Computed values

Q: What does SevenNet-l3i5 (machine-learned potential) give for ordered Mg₀.₇₅Zn₀.₂₅O (Imm2, no. 44)?
A: The formation energy is -2.3 eV/atom.

Q: What does mBEEF give for a gold dopant on a nickel site in Ra₂IrNiO₆ (Fm-3m, no. 225) (1-in-4 replacement) (remark: doubtful: it includes the strain energy of another functional's geometry)?
A: The substitution energy is 3.8 eV.

Task: estimate the SevenNet-0 (machine-learned potential) result for Ca₄MgTe₄S (Immm, no. 71).
Answer: elastic Debye temperature 243.0 K

Task: estimate the PBEsol result for Fe₉Se₄S₄ (I4/mmm, no. 139) (remark: doubtful).
Answer: volume 14 Å³/atom

Task: estimate the r2SCAN result for the YFeIrSi₂(100) surface (I-4m2, no. 119) (t_film = 8.0 Å).
Answer: calculated band gap 0.0 eV

Q: What does r2SCAN+SOC give for Fe₅As (Cmmm, no. 65)?
A: The net magnetic moment is 2.1 μB/atom.

Task: estimate the HSE06 result for Co₂Pt₂Cu (Imm2, no. 44) (remark: doubtful: it includes the strain energy of another functional's geometry).
Answer: formation energy -0.2 eV/atom

Task: estimate the r2SCAN result for the (010) surface of W2Si3Ge (Amm2) (9.1 Å film) (remark: doubtful).
Answer: density of states within about 0.2 eV of the Fermi level 0.431 states/eV per atom

Task: estimate the BLYP result for PdCu₄Au₂ (P-4m2, no. 115).
Answer: density of states within about 0.4 eV of the Fermi level 0.262 states/eV per atom

Q: What does HSE06 give for a neutral sulfur-on-selenium antisite defect in Y₈PtSe₃S₄ (R-3m, no. 166) (32-atom simulation cell)?
A: The density of states within about 0.4 eV of the Fermi level is 0.384 states/eV per atom.

Q: What does PBEsol give for the Ba₂MgSn₆(11-20) surface (P-3m1, no. 164) (t_film = 10.4 Å)?
A: The surface energy is 0.6 J/m2.

Q: What does r2SCAN give for Ca₂RhAgN (P4/mmm, no. 123)?
A: The density of states within about 0.4 eV of the Fermi level is 0.359 states/eV per atom.

Task: estimate the HSE12s result for a neutral vacant strontium site in Sr₂CoCuP₂ (P-6m2, no. 187) (24-atom simulation cell) (remark: doubtful).
Answer: net spin moment of the cell 7.001 μB

Task: estimate the r2SCAN result for a bismuth dopant on a gold site in Pd₂AuSe₃ (P-3m1, no. 164) (1-in-6 replacement).
Answer: density of states within about 0.4 eV of the Fermi level 0.239 states/eV per atom

Q: What does HSE06 give for neutral oxygen at an interstitial site in ScGa₃Al₂N₆ (P-4m2, no. 115) (48-atom simulation cell)?
A: The largest shift of a host atom is 0.785 Å.

Task: estimate the PBEsol result for an aluminum dopant on a germanium site in Rh₃Ge₂ (P-3m1, no. 164) (1-in-12 replacement).
Answer: substitution energy -0.4 eV

Task: estimate the PBEsol result for a (100) film of Mn2AlSi (about 8 Å thick (on the ordered crystal's own axes), with Zn for the outermost Al).
Answer: density of states within about 0.2 eV of the Fermi level 0.661 states/eV per atom, spin polarisation near the Fermi level -4.11 % and largest spin moment on one atom 2.653 μB

Task: estimate the N12 result for a sodium dopant on a strontium site in SrAl₄O₇ (C2/c, no. 15) (1-in-4 replacement).
Answer: net spin moment of the cell 1 μB and largest spin moment on one atom 0.467 μB

Task: estimate the PBEsol result for ScRhGa₅ (P4/mmm, no. 123).
Answer: density of states within about 0.4 eV of the Fermi level 0.303 states/eV per atom

Q: What does Stillinger-Weber (force field) give for Hg₂Zn₈S₂Te₅Se₃ (C2, no. 5)?
A: The shear modulus (Hill average) is 26.86 GPa, the Young's modulus (Hill average) is 71.25 GPa, the highest zone-centre vibration of the computed cell is 411.5 cm⁻¹, the energy of mixing from HgZn4SSe4 and HgZn4STe4 in the I-4m2 structure is 8.520 meV/atom, the Poisson's ratio (Hill average) is 0.327 and the longitudinal speed of sound in a polycrystal is 4.179 km/s.

Q: What does HSE06 give for the Cs₂KIrF₆(110) surface (Fm-3m, no. 225) (t_film = 12.8 Å)?
A: The calculated band gap is 3.5 eV.

Task: estimate the PBEsol result for a neutral Sr vacancy in Sr3Ca3As4P2 (P-62m) (36-atom cell, from the pure elements).
Answer: formation energy 4.1 eV

Task: estimate the PBEsol result for W substituting for Ti in Zr3Ti2Sb3 (P63/mcm) (1 in 8).
Answer: substitution energy 2.0 eV

Task: estimate the PBEsol result for Ag3La2GaO6 (C2/m).
Answer: formation energy -1.8 eV/atom